Computed values

We ran r²SCAN on CaH2F4 in Fddd and found that its energy offset between the first and second valence bands is 0.05 eV.
When Ce4AsTe3 in I4/mmm is calculated with r2SCAN+rVV10, the μ_0M_s is 0.005 T and the spin polarization at the Fermi level is -2 %.
When Mo4Co5Na2O16Cl4 in P-1 is calculated with r2SCAN+U, the net magnetic moment μ is 0.29 μB/atom.
We ran HSE on RhThAs in P63mc and found that its calculated band gap Eg is 0.00 eV.
We ran r2SCAN shifted to the HSE06 gap on Nb3Sc11O24 in P1 and found that its zero-frequency electronic refractive index is 2.12, its electronic dielectric constant is 4.50, its index of refraction at 589 nm is 2.17, its long-wavelength birefringence is 0.050, its birefringence value (Δn) at λ = 589 nm is 0.055 and its Abbe number is 32.
When SnCaTeO6 in P312 is calculated with r²SCAN, the compression modulus is 107 GPa.
When FeVAs2 in Pmn21 is calculated with r²SCAN, the principal component of the electric field gradient at the vanadium site is 2.53 ×10²¹ V/m², the V-site field-gradient asymmetry parameter is 0.46, the V quadrupolar coupling constant CQ (absolute value) is 3.18 MHz, the highest ν_NQR(V) is 0.666 MHz, the principal component of the electric field gradient at the iron site is -4.49 ×10²¹ V/m² and the Fe-site field-gradient asymmetry parameter is 0.46.
When Pt4Pd4Ni in I4/mmm is calculated with r²SCAN, the atomic volume is 14.7 Å³ per atom.
We ran r²SCAN on FeGeOTe in P212121 and found that its magnitude of the Fe spin magnetic moment with spin-orbit coupling is 3.03 μ_B.
When the 121Sb Mössbauer spectrum of GeSb2Te4 in Pbam is calculated with r2SCAN+rVV10, the Sb isomer shift relative to InSb is -4.31 mm/s, the eQV_zz(Sb) is 8.02 mm/s, the principal component of the electric field gradient at the antimony site is -18.3 ×10²¹ V/m² and the Sb-site field-gradient asymmetry parameter is 0.15.
When YAu2Zn2 in I4/mmm is calculated with r²SCAN, the average net Bader charge per Y atom is 1.85 e, the average net Bader charge per Au atom is -1.26 e and the average net Bader charge per Zn atom is 0.33 e.
We ran r²SCAN on SnAgSc2 in Fm-3m and found that its atomic volume is 21.1 Å³ per atom.
When Ag2Pt3Ni in P-3m1 is calculated with r²SCAN, the magnitude of the Ni spin magnetic moment with spin-orbit coupling is 1.11 μ_B and the net spin moment with SOC is 1.38 μB per formula unit.
When NiFeHf2 in P4/mmm is calculated with r²SCAN, the average interband ε₂ between 800 and 2500 nm is 23.
When V6RhSi in Pm-3 is calculated with r²SCAN, the PDOS(EF) of vanadium 3d orbitals per eV per atom of V is 1.24, the PDOS(EF) of rhodium 4d orbitals per eV per atom of Rh is 0.43 and the PDOS(EF) of silicon 3p orbitals per eV per atom of Si is 0.20.
When Co2TiIn in P4/mmm is calculated with r²SCAN, the minimum Co–Ti interatomic distance is 2.55 Å and the minimum Co–In interatomic distance is 2.75 Å.
We ran r²SCAN on Al2AuNi3 in P4/mmm and found that its formation enthalpy is -0.44 eV per atom.
When PbLiRbO2 in C2/m is calculated with r2SCAN+rVV10 shifted to the HSE06 gap, the energy at which direct absorption first reaches 1 per micrometre is 3.60 eV, the calculated energy difference ΔE (absorption onset minus band gap) is 0.25 eV, the energy at which direct absorption first reaches 10 per micrometre is 3.93 eV, the direct contribution to the absorption coefficient at 589 nm is 0.00 per μm and the theoretical maximum power conversion efficiency of a 0.5 μm thick solar cell from direct absorption is 0.8 %.
We ran r²SCAN on In8IrLa2 in P4/mmm and found that its real part of the dielectric function at 633 nm is -7.5 and its dielectric loss factor ε″ at 633 nm wavelength is 26.
We ran r²SCAN on Ga3AgSr in I-4m2 and found that its PDOS(EF) of strontium 4d orbitals per eV per atom of Sr is 0.33, its PDOS(EF) of silver 4d orbitals per eV per atom of Ag is 0.061, its PDOS(EF) of gallium 4s orbitals per eV per atom of Ga is 0.033 and its PDOS(EF) of gallium 4p orbitals per eV per atom of Ga is 0.30.
When UK2O2Br4 in C2/m is calculated with r2SCAN+rVV10, the ΔE_hull is 0.0 meV per atom, the cohesive energy (E_coh) is 4.38 eV per atom, the D_calc is 4.39 g cm⁻³ and the DFT+SOC formation energy is -2.219 eV per atom.
We ran r2SCAN+rVV10 on BiAtCl4 in C2/c and found that its average net Bader charge per Bi atom is 1.74 e, its average net Bader charge per At atom is 0.47 e and its average net Bader charge per Cl atom is -0.55 e.
We ran r²SCAN on Ti4Ni4Si7 in I4/mmm and found that its ρλ product along the least favorable axis is 28.8 ×10⁻¹⁶ Ω m².
We ran HSE on tetragonal YOCl in P4/nmm and found that its calculated band gap Eg is 6.49 eV.